{"compound": "La3IrSn", "space_group": "Pnma", "method": "r2SCAN", "plasma energy ħω_p [eV]": 1.56, "√⟨v_F²⟩ [×10⁵ m/s]": 2.11, "bulk resistivity × electron mean free path [×10⁻¹⁶ Ω m²]": 45.5, "minimum unscreened plasma frequency [eV]": 0.95, "maximum plasma frequency [eV]": 1.80, "ρ0λ along the best axis [×10⁻¹⁶ Ω m²]": 34.3}
{"compound": "Rb3ThPu2S6", "space_group": "C2/m, monoclinic", "method": "r²SCAN+rVV10", "plasma energy ħω_p [eV]": 0.65, "√⟨v_F²⟩ [×10⁵ m/s]": 0.83, "bulk resistivity × electron mean free path [×10⁻¹⁶ Ω m²]": 112, "minimum unscreened plasma frequency [eV]": 0.36, "maximum plasma frequency [eV]": 0.81, "ρ0λ along the best axis [×10⁻¹⁶ Ω m²]": 66.2}
{"compound": "Au5GeBi2", "space_group": "Cm, monoclinic", "method": "r2SCAN", "plasma energy ħω_p [eV]": 4.32, "√⟨v_F²⟩ [×10⁵ m/s]": 6.86, "bulk resistivity × electron mean free path [×10⁻¹⁶ Ω m²]": 19.2, "minimum unscreened plasma frequency [eV]": 4.03, "maximum plasma frequency [eV]": 4.85, "ρ0λ along the best axis [×10⁻¹⁶ Ω m²]": 15.5}
{"compound": "YZrRh", "space_group": "Pnma, orthorhombic", "method": "r2SCAN", "plasma energy ħω_p [eV]": 2.53, "√⟨v_F²⟩ [×10⁵ m/s]": 2.49, "bulk resistivity × electron mean free path [×10⁻¹⁶ Ω m²]": 20.9, "minimum unscreened plasma frequency [eV]": 2.15, "maximum plasma frequency [eV]": 3.11, "ρ0λ along the best axis [×10⁻¹⁶ Ω m²]": 14.7}